Simulation summary

## •Si≡Si_3 centre near the interface of Si(001)/SiO2/HfO2, 0.6 Å into the Si from interface 4, the lower (001) face of Si against SiO2, total charge 0, reaction: Si• + H2O → Si-OH + H
r2SCAN meta-GGA results
remark: one path at one site in one model; the released atom ends up bonded, not free; only H's modes are counted; not checked against measurements
forward-barrier shift from zero-point motion with hydrogen: -0.224 eV
forward-barrier shift from zero-point motion with deuterium: -0.158 eV
zero-point vibrational energy correction to the reverse activation barrier, ordinary hydrogen (¹H): -0.070 eV
zero-point correction to the reverse barrier with deuterium: -0.049 eV
ZPE correction to ΔE_rxn with ordinary hydrogen (protium): -0.154 eV
ZPE correction to the reaction energy (D): -0.109 eV

## near-interface Si dangling bond (back bonds: 2 N, 1 O) in Si2N2O on Si(001), 3.5 Å into the amorphous Si2N2O from interface 1, total charge 0, reaction: Si-H + H2O → Si-OH + H2
r2SCAN meta-GGA results
remark: one path at one site in one model; only H's modes are counted; not checked against measurements
forward-barrier shift from zero-point motion with hydrogen: -0.169 eV
forward-barrier shift from zero-point motion with deuterium: -0.119 eV
zero-point vibrational energy correction to the reverse activation barrier, ordinary hydrogen (¹H): -0.038 eV
zero-point correction to the reverse barrier with deuterium: -0.027 eV
ZPE correction to ΔE_rxn with ordinary hydrogen (protium): -0.131 eV
ZPE correction to the reaction energy (D): -0.093 eV

## O vacancy near the amorphous SiO2/amorphous InGaZnO4 interface (model 2), 1.8 Å into the amorphous SiO2 from interface 2, total charge +1, reaction: H in the O vacancy → the vacancy + H on a nearby anion
r2SCAN meta-GGA results
remark: one path at one site in one model; only H's modes are counted; not checked against measurements
forward-barrier shift from zero-point motion with hydrogen: -0.103 eV
forward-barrier shift from zero-point motion with deuterium: -0.073 eV
zero-point vibrational energy correction to the reverse activation barrier, ordinary hydrogen (¹H): -0.179 eV
zero-point correction to the reverse barrier with deuterium: -0.127 eV
ZPE correction to ΔE_rxn with ordinary hydrogen (protium): 0.076 eV
ZPE correction to the reaction energy (D): 0.054 eV

## an O vacancy near the interface of amorphous HfO2 on amorphous InGaZn4O7, 5.4 Å into the amorphous HfO2 from interface 1, total charge +1, reaction: H in the O vacancy → the vacancy + H on a nearby anion
r2SCAN meta-GGA results
remark: one path at one site in one model; only H's modes are counted; not checked against measurements
forward-barrier shift from zero-point motion with hydrogen: -0.065 eV
forward-barrier shift from zero-point motion with deuterium: -0.046 eV
zero-point vibrational energy correction to the reverse activation barrier, ordinary hydrogen (¹H): -0.183 eV
zero-point correction to the reverse barrier with deuterium: -0.129 eV
ZPE correction to ΔE_rxn with ordinary hydrogen (protium): 0.118 eV
ZPE correction to the reaction energy (D): 0.083 eV

## Ga dangling bond with two As and one O back-bond near the Al2O3/Ga-terminated GaAs(001) interface, 0.5 Å into the GaAs from interface 2, the lower cation-terminated (001) face of GaAs against Al2O3, total charge 0, reaction: Ga• + HF → Ga-F + H
r2SCAN meta-GGA results
remark: one path at one site in one model; the released atom ends up bonded, not free; only H's modes are counted; not checked against measurements
forward-barrier shift from zero-point motion with hydrogen: -0.007 eV
forward-barrier shift from zero-point motion with deuterium: -0.005 eV
zero-point vibrational energy correction to the reverse activation barrier, ordinary hydrogen (¹H): -0.067 eV
zero-point correction to the reverse barrier with deuterium: -0.048 eV
ZPE correction to ΔE_rxn with ordinary hydrogen (protium): 0.060 eV
ZPE correction to the reaction energy (D): 0.043 eV

## oxygen vacancy near the interface of a HfO2/SiO2 bilayer on (001)-oriented Si0.75Ge0.25 strained to the lattice parameter of Si, 0.3 Å into the Si0.75Ge0.25 from interface 1, the upper (001) face of Si0.75Ge0.25 against SiO2, total charge 0, reaction: among the atoms of Si-Si + HCl, a step that breaks Si-Si and O-H and forms Si-H and Si-H
r2SCAN meta-GGA results
remark: one path at one site in one model; a more direct path may be much lower; only H's modes are counted; not checked against measurements
forward-barrier shift from zero-point motion with hydrogen: -0.146 eV
forward-barrier shift from zero-point motion with deuterium: -0.103 eV
zero-point vibrational energy correction to the reverse activation barrier, ordinary hydrogen (¹H): -0.061 eV
zero-point correction to the reverse barrier with deuterium: -0.043 eV
ZPE correction to ΔE_rxn with ordinary hydrogen (protium): -0.085 eV
ZPE correction to the reaction energy (D): -0.060 eV

## interface-adjacent O vacancy in the Al2O3/In0.5Ga0.5As(001) heterostructure with a cation-terminated In0.5Ga0.5As surface, 0.1 Å into the In0.5Ga0.5As from interface 1, the upper cation-terminated (001) face of In0.5Ga0.5As against Al2O3, total charge +1, reaction: H in the O vacancy → the vacancy + H on a nearby anion
r2SCAN meta-GGA results
remark: one path at one site in one model; only H's modes are counted; not checked against measurements
forward-barrier shift from zero-point motion with hydrogen: -0.068 eV
forward-barrier shift from zero-point motion with deuterium: -0.048 eV
zero-point vibrational energy correction to the reverse activation barrier, ordinary hydrogen (¹H): -0.190 eV
zero-point correction to the reverse barrier with deuterium: -0.134 eV
ZPE correction to ΔE_rxn with ordinary hydrogen (protium): 0.122 eV
ZPE correction to the reaction energy (D): 0.086 eV

## O vacancy in the vicinity of the a-InGa3Zn2O8/a-Al2O3 interface, 0.4 Å into the amorphous Al2O3 from interface 2, total charge +2, reaction: H in the O vacancy + H on a nearby anion → the vacancy + H2
r2SCAN meta-GGA results
remark: one path at one site in one model; the H2 is bound to the site; an end point may not be fully relaxed; a doubtful saddle; no saddle lies above both ends; more than one step, with one saddle converged; the path dips below its start; the reactants have a lower arrangement; only H's modes are counted; not checked against measurements
forward-barrier shift from zero-point motion with hydrogen: -0.058 eV
forward-barrier shift from zero-point motion with deuterium: -0.041 eV
zero-point vibrational energy correction to the reverse activation barrier, ordinary hydrogen (¹H): 0.000 eV
zero-point correction to the reverse barrier with deuterium: 0.000 eV
ZPE correction to ΔE_rxn with ordinary hydrogen (protium): -0.058 eV
ZPE correction to the reaction energy (D): -0.041 eV

## regular Si-N bond near the interface of Si3N4 on the polar faces of GaN, 1.1 Å into the amorphous Si3N4 from interface 2, the N face, (000-1), of GaN against Si3N4, total charge 0, reaction: Si-N + H2O → Si-OH + H-N
r2SCAN meta-GGA results
remark: one path at one site in one model; the bonds that change differ from those named; an end point may not be fully relaxed; may include a change elsewhere in the stack; more than one step, with one saddle converged; the path dips below its end; only H's modes are counted, with one too many at the saddle; not checked against measurements
forward-barrier shift from zero-point motion with hydrogen: -0.004 eV
forward-barrier shift from zero-point motion with deuterium: -0.003 eV
zero-point vibrational energy correction to the reverse activation barrier, ordinary hydrogen (¹H): 0.019 eV
zero-point correction to the reverse barrier with deuterium: 0.014 eV
ZPE correction to ΔE_rxn with ordinary hydrogen (protium): -0.023 eV
ZPE correction to the reaction energy (D): -0.016 eV

## oxygen vacancy near the interface of silicon (001) with Si4O5N2, 0.3 Å into the amorphous Si4O5N2 from interface 1, total charge 0, reaction: Si-Si + HF → Si-F + H-Si
r2SCAN meta-GGA results
remark: one path at one site in one model; the reactants have a lower arrangement; only H's modes are counted; not checked against measurements
forward-barrier shift from zero-point motion with hydrogen: -0.108 eV
forward-barrier shift from zero-point motion with deuterium: -0.077 eV
zero-point vibrational energy correction to the reverse activation barrier, ordinary hydrogen (¹H): -0.091 eV
zero-point correction to the reverse barrier with deuterium: -0.064 eV
ZPE correction to ΔE_rxn with ordinary hydrogen (protium): -0.018 eV
ZPE correction to the reaction energy (D): -0.012 eV

## O vacancy in the vicinity of the a-In2O3/a-HfO2 interface, 1.7 Å into the amorphous HfO2 from interface 2, total charge +1, reaction: H in the O vacancy → the vacancy + H on a nearby anion
r2SCAN meta-GGA results
remark: one path at one site in one model; may include a change elsewhere in the stack; the products have a lower arrangement; only H's modes are counted; not checked against measurements
forward-barrier shift from zero-point motion with hydrogen: -0.080 eV
forward-barrier shift from zero-point motion with deuterium: -0.056 eV
zero-point vibrational energy correction to the reverse activation barrier, ordinary hydrogen (¹H): -0.174 eV
zero-point correction to the reverse barrier with deuterium: -0.123 eV
ZPE correction to ΔE_rxn with ordinary hydrogen (protium): 0.095 eV
ZPE correction to the reaction energy (D): 0.067 eV

## Ge dangling bond back-bonded to two Ge and one O near the GeO2/Ge(001) interface, 0.9 Å into the Ge from interface 1, total charge 0, reaction: Ge• + H2O → Ge-OH + H
r2SCAN meta-GGA results
remark: one path at one site in one model; the released atom ends up bonded, not free; an end point may not be fully relaxed; more than one step, with one saddle converged; the path dips below its start; the path dips below its end; only H's modes are counted; not checked against measurements
forward-barrier shift from zero-point motion with hydrogen: -0.234 eV
forward-barrier shift from zero-point motion with deuterium: -0.166 eV
zero-point vibrational energy correction to the reverse activation barrier, ordinary hydrogen (¹H): -0.090 eV
zero-point correction to the reverse barrier with deuterium: -0.064 eV
ZPE correction to ΔE_rxn with ordinary hydrogen (protium): -0.144 eV
ZPE correction to the reaction energy (D): -0.102 eV

## Si dangling bond back-bonded to two Si and one O near the Al2O3/Si(001) interface, 0.6 Å into the Si from interface 1, the upper (001) face of Si against Al2O3, total charge 0, reaction: Si• + H2 → Si-H + H
r2SCAN meta-GGA results
remark: one path at one site in one model; the released atom ends up bonded, not free; may include a change elsewhere in the stack; only H's modes are counted; the same calculation in HSE06 missed its lab check
forward-barrier shift from zero-point motion with hydrogen: -0.111 eV
forward-barrier shift from zero-point motion with deuterium: -0.079 eV
zero-point vibrational energy correction to the reverse activation barrier, ordinary hydrogen (¹H): -0.188 eV
zero-point correction to the reverse barrier with deuterium: -0.133 eV
ZPE correction to ΔE_rxn with ordinary hydrogen (protium): 0.077 eV
ZPE correction to the reaction energy (D): 0.054 eV

## a Si dangling bond (backed by two C and one N) near the interface of nitrided SiO2 on 4H-SiC(11-20), 0.6 Å into the 4H-SiC from interface 1, total charge 0, reaction: Si• + NH3 → Si-NH2 + H
r2SCAN meta-GGA results
remark: one path at one site in one model; the bonds that change differ from those named; only H's modes are counted; not checked against measurements
forward-barrier shift from zero-point motion with hydrogen: -0.248 eV
forward-barrier shift from zero-point motion with deuterium: -0.175 eV
zero-point vibrational energy correction to the reverse activation barrier, ordinary hydrogen (¹H): 0.015 eV
zero-point correction to the reverse barrier with deuterium: 0.011 eV
ZPE correction to ΔE_rxn with ordinary hydrogen (protium): -0.263 eV
ZPE correction to the reaction energy (D): -0.186 eV

## near-interface regular Si–O bond, a-La2O3 on a-SiO2, 2.7 Å into the amorphous SiO2 from interface 1, total charge 0, reaction: Si-O + a free H atom → Si• + H-O
r2SCAN meta-GGA results
remark: one path at one site in one model; an end point may not be fully relaxed; may include a change elsewhere in the stack; more than one step, with one saddle converged; the path dips below its start; only H's modes are counted, with one too many at the saddle; not checked against measurements
forward-barrier shift from zero-point motion with hydrogen: 0.199 eV
forward-barrier shift from zero-point motion with deuterium: 0.141 eV
zero-point vibrational energy correction to the reverse activation barrier, ordinary hydrogen (¹H): -0.027 eV
zero-point correction to the reverse barrier with deuterium: -0.019 eV
ZPE correction to ΔE_rxn with ordinary hydrogen (protium): 0.226 eV
ZPE correction to the reaction energy (D): 0.160 eV

## SiO2 on biaxially strained Si0.75Ge0.25(001) (in-plane lattice constant of Si), Si dangling bond (backed by two Si and one Ge, a model of the Pb1 centre) near the interface, 1.0 Å into the Si0.75Ge0.25 from interface 1, total charge +1, reaction: Si-H + H on an anion → bare Si + H2
r2SCAN meta-GGA results
remark: one path at one site in one model; the H2 is bound to the site; the reactants have a lower arrangement; only H's modes are counted; the same calculation in HSE06 missed its lab check
forward-barrier shift from zero-point motion with hydrogen: -0.114 eV
forward-barrier shift from zero-point motion with deuterium: -0.080 eV
zero-point vibrational energy correction to the reverse activation barrier, ordinary hydrogen (¹H): -0.015 eV
zero-point correction to the reverse barrier with deuterium: -0.010 eV
ZPE correction to ΔE_rxn with ordinary hydrogen (protium): -0.099 eV
ZPE correction to the reaction energy (D): -0.070 eV

## Si dangling bond with three Si back-bonds in the near-interface region of Si(001) covered by SiO2, model 3, 0.8 Å into the Si from interface 2, total charge 0, reaction: Si• + H2 → Si-H + H
r2SCAN meta-GGA results
remark: one path at one site in one model; the end was held apart, and is no minimum; a doubtful saddle; no saddle lies above both ends; only H's modes are counted; the same calculation in HSE06 missed its lab check
forward-barrier shift from zero-point motion with hydrogen: -0.104 eV
forward-barrier shift from zero-point motion with deuterium: -0.074 eV
zero-point vibrational energy correction to the reverse activation barrier, ordinary hydrogen (¹H): 0.000 eV
zero-point correction to the reverse barrier with deuterium: 0.000 eV
ZPE correction to ΔE_rxn with ordinary hydrogen (protium): -0.104 eV
ZPE correction to the reaction energy (D): -0.074 eV

## an O vacancy near the interface of amorphous HfO2 on amorphous InGaZnO4, 0.8 Å into the amorphous InGaZnO4 from interface 1, total charge +1, reaction: H in the O vacancy → the vacancy + H on a nearby anion
r2SCAN meta-GGA results
remark: one path at one site in one model; may include a change elsewhere in the stack; only H's modes are counted; not checked against measurements
forward-barrier shift from zero-point motion with hydrogen: -0.067 eV
forward-barrier shift from zero-point motion with deuterium: -0.048 eV
zero-point vibrational energy correction to the reverse activation barrier, ordinary hydrogen (¹H): -0.185 eV
zero-point correction to the reverse barrier with deuterium: -0.131 eV
ZPE correction to ΔE_rxn with ordinary hydrogen (protium): 0.118 eV
ZPE correction to the reaction energy (D): 0.083 eV

## host O atom near the interface of a-Al2O3 on a-InGaZn4O7, 3.0 Å into the amorphous Al2O3 from interface 1, total charge +1, reaction: O-H → H on another O, sought towards the channel's middle
r2SCAN meta-GGA results
remark: one path at one site in one model; only H's modes are counted, with one too many at the saddle; not checked against measurements
forward-barrier shift from zero-point motion with hydrogen: 0.001 eV
forward-barrier shift from zero-point motion with deuterium: 0.001 eV
zero-point vibrational energy correction to the reverse activation barrier, ordinary hydrogen (¹H): -0.002 eV
zero-point correction to the reverse barrier with deuterium: -0.002 eV
ZPE correction to ΔE_rxn with ordinary hydrogen (protium): 0.004 eV
ZPE correction to the reaction energy (D): 0.003 eV

## V_N near the Al2O3/GaN(0001) interface, 4.1 Å into the GaN from interface 1, the Ga face, (0001), of GaN against Al2O3, total charge +2, reaction: H in the N vacancy → the vacancy + H on a nearby anion
r2SCAN meta-GGA results
remark: one path at one site in one model; the products have a lower arrangement; only H's modes are counted; not checked against measurements
forward-barrier shift from zero-point motion with hydrogen: 0.000 eV
forward-barrier shift from zero-point motion with deuterium: 0.000 eV
zero-point vibrational energy correction to the reverse activation barrier, ordinary hydrogen (¹H): -0.163 eV
zero-point correction to the reverse barrier with deuterium: -0.115 eV
ZPE correction to ΔE_rxn with ordinary hydrogen (protium): 0.163 eV
ZPE correction to the reaction energy (D): 0.115 eV

## O vacancy near the amorphous-Al2O3/bixbyite-In2O3(001) interface, 0.0 Å into the amorphous Al2O3 from interface 2, total charge 0, reaction: the O vacancy + H2 → 2 H on its cations
r2SCAN meta-GGA results
remark: one path at one site in one model; only H's modes are counted; not checked against measurements
forward-barrier shift from zero-point motion with hydrogen: -0.132 eV
forward-barrier shift from zero-point motion with deuterium: -0.093 eV
zero-point vibrational energy correction to the reverse activation barrier, ordinary hydrogen (¹H): -0.076 eV
zero-point correction to the reverse barrier with deuterium: -0.054 eV
ZPE correction to ΔE_rxn with ordinary hydrogen (protium): -0.056 eV
ZPE correction to the reaction energy (D): -0.040 eV

## unsaturated bond on a Ga atom bonded to three N atoms, close to the interface of SiO2 on the polar faces of GaN, 0.7 Å into the GaN from interface 1, the Ga face, (0001), of GaN against SiO2, total charge 0, reaction: Ga• + NH3 → Ga-NH2 + H
r2SCAN meta-GGA results
remark: one path at one site in one model; the released atom ends up bonded, not free; only H's modes are counted, with one too many at the saddle; not checked against measurements
forward-barrier shift from zero-point motion with hydrogen: -0.175 eV
forward-barrier shift from zero-point motion with deuterium: -0.124 eV
zero-point vibrational energy correction to the reverse activation barrier, ordinary hydrogen (¹H): -0.036 eV
zero-point correction to the reverse barrier with deuterium: -0.025 eV
ZPE correction to ΔE_rxn with ordinary hydrogen (protium): -0.139 eV
ZPE correction to the reaction energy (D): -0.098 eV

## a regular Hf-O bond near the interface of amorphous HfO2 on amorphous SiO2, 2.1 Å into the amorphous HfO2 from interface 1, total charge 0, reaction: among the atoms of Hf-O + H2O, a step that breaks Hf-O, Hf-O, Hf-O and O-H and forms Hf-O, Hf-O, Hf-O, Hf-O, Hf-O and O-H
r2SCAN meta-GGA results
remark: one path at one site in one model; a more direct path may be much lower; only H's modes are counted; not checked against measurements
forward-barrier shift from zero-point motion with hydrogen: -0.147 eV
forward-barrier shift from zero-point motion with deuterium: -0.104 eV
zero-point vibrational energy correction to the reverse activation barrier, ordinary hydrogen (¹H): -0.147 eV
zero-point correction to the reverse barrier with deuterium: -0.104 eV
ZPE correction to ΔE_rxn with ordinary hydrogen (protium): -0.001 eV
ZPE correction to the reaction energy (D): 0.000 eV

## O vacancy in the vicinity of the a-In3GaZn2O8/a-HfO2 interface, 1.2 Å into the amorphous In3GaZn2O8 from interface 1, total charge +2, reaction: H in the O vacancy + H on a nearby anion → the vacancy + H2
r2SCAN meta-GGA results
remark: one path at one site in one model; the H2 is bound to the site; only H's modes are counted; not checked against measurements
forward-barrier shift from zero-point motion with hydrogen: -0.079 eV
forward-barrier shift from zero-point motion with deuterium: -0.056 eV
zero-point vibrational energy correction to the reverse activation barrier, ordinary hydrogen (¹H): -0.011 eV
zero-point correction to the reverse barrier with deuterium: -0.008 eV
ZPE correction to ΔE_rxn with ordinary hydrogen (protium): -0.067 eV
ZPE correction to the reaction energy (D): -0.048 eV

## In dangling bond (backed by two As and two O) near the interface of Al2O3 on In-terminated InAs(001), 1.0 Å into the InAs from interface 1, the upper cation-terminated (001) face of InAs against Al2O3, total charge 0, reaction: In• + H2 → In-H + H
r2SCAN meta-GGA results
remark: one path at one site in one model; the released atom ends up bonded, not free; may include a change elsewhere in the stack; a carrier stays in the bands, so the reacting atoms have another charge; only H's modes are counted; not checked against measurements
forward-barrier shift from zero-point motion with hydrogen: -0.123 eV
forward-barrier shift from zero-point motion with deuterium: -0.087 eV
zero-point vibrational energy correction to the reverse activation barrier, ordinary hydrogen (¹H): -0.118 eV
zero-point correction to the reverse barrier with deuterium: -0.084 eV
ZPE correction to ΔE_rxn with ordinary hydrogen (protium): -0.005 eV
ZPE correction to the reaction energy (D): -0.003 eV

## a regular Zn-O bond near the interface of amorphous HfO2 on amorphous InGa3Zn2O8, 0.2 Å into the amorphous InGa3Zn2O8 from interface 2, total charge 0, reaction: Zn-O + H2 → Zn-H + H-O
r2SCAN meta-GGA results
remark: one path at one site in one model; only H's modes are counted; not checked against measurements
forward-barrier shift from zero-point motion with hydrogen: -0.061 eV
forward-barrier shift from zero-point motion with deuterium: -0.043 eV
zero-point vibrational energy correction to the reverse activation barrier, ordinary hydrogen (¹H): -0.125 eV
zero-point correction to the reverse barrier with deuterium: -0.089 eV
ZPE correction to ΔE_rxn with ordinary hydrogen (protium): 0.065 eV
ZPE correction to the reaction energy (D): 0.046 eV

## an O vacancy near the interface of amorphous Al2O3 on amorphous InGaZnO4, 5.1 Å into the amorphous Al2O3 from interface 1, total charge +1, reaction: H in the O vacancy → the vacancy + H on a nearby anion
r2SCAN meta-GGA results
remark: one path at one site in one model; only H's modes are counted; not checked against measurements
forward-barrier shift from zero-point motion with hydrogen: -0.066 eV
forward-barrier shift from zero-point motion with deuterium: -0.047 eV
zero-point vibrational energy correction to the reverse activation barrier, ordinary hydrogen (¹H): -0.150 eV
zero-point correction to the reverse barrier with deuterium: -0.106 eV
ZPE correction to ΔE_rxn with ordinary hydrogen (protium): 0.084 eV
ZPE correction to the reaction energy (D): 0.060 eV

## O-vacancy defect near the Hf0.5Zr0.5O2(100) (orthorhombic)/SiO2 (amorphous) interface, 0.6 Å into the amorphous SiO2 from interface 1, total charge +1, reaction: H in the O vacancy → the vacancy + H on a nearby anion
r2SCAN meta-GGA results
remark: one path at one site in one model; only H's modes are counted, with one too many at the saddle; not checked against measurements
forward-barrier shift from zero-point motion with hydrogen: 0.006 eV
forward-barrier shift from zero-point motion with deuterium: 0.004 eV
zero-point vibrational energy correction to the reverse activation barrier, ordinary hydrogen (¹H): -0.056 eV
zero-point correction to the reverse barrier with deuterium: -0.040 eV
ZPE correction to ΔE_rxn with ordinary hydrogen (protium): 0.062 eV
ZPE correction to the reaction energy (D): 0.044 eV

## near-interface regular Ga–O bond, a-Al2O3 on a-In3GaZn2O8, 0.4 Å into the amorphous Al2O3 from interface 1, total charge 0, reaction: Ga-O + H2 → Ga-H + H-O
r2SCAN meta-GGA results
remark: one path at one site in one model; only H's modes are counted; not checked against measurements
forward-barrier shift from zero-point motion with hydrogen: -0.033 eV
forward-barrier shift from zero-point motion with deuterium: -0.023 eV
zero-point vibrational energy correction to the reverse activation barrier, ordinary hydrogen (¹H): -0.126 eV
zero-point correction to the reverse barrier with deuterium: -0.089 eV
ZPE correction to ΔE_rxn with ordinary hydrogen (protium): 0.093 eV
ZPE correction to the reaction energy (D): 0.066 eV

## Ge dangling bond back-bonded to three Ge atoms near the SiO2/Ge(001) interface, 0.7 Å into the Ge from interface 1, total charge 0, reaction: Ge• + H2 → Ge-H + H
r2SCAN meta-GGA results
remark: one path at one site in one model; only H's modes are counted; not checked against measurements
forward-barrier shift from zero-point motion with hydrogen: -0.122 eV
forward-barrier shift from zero-point motion with deuterium: -0.086 eV
zero-point vibrational energy correction to the reverse activation barrier, ordinary hydrogen (¹H): -0.007 eV
zero-point correction to the reverse barrier with deuterium: -0.005 eV
ZPE correction to ΔE_rxn with ordinary hydrogen (protium): -0.115 eV
ZPE correction to the reaction energy (D): -0.081 eV